DFT results

With RPBE on r2SCAN geometries, we obtain for Os_Sc in Al₃Sc (scandium trialuminide) [Pm3̄m] (chemical potentials bounded by the elemental phases or spontaneous vacancy formation, competing compounds not considered) (remark: not checked against measurements) a defect formation energy of dissolved Os, Al-rich chemical potentials, bulk Os reference of 0.39 eV and a defect formation energy of dissolved Os, Sc-rich chemical potentials, bulk Os reference of 2.14 eV. With r2SCAN+rVV10 on r2SCAN geometries, we obtain for interstitial Mo in amorphous WO₃ (charge state +6, E_F at midgap, averaged over the lowest-energy site of each cell) (remark: not checked against measurements; a learned potential made the glass; the glass settled further in some cells) an insertion energy relative to bulk Mo of -7.24 eV and a solution energy relative to a free Mo atom of -13.23 eV.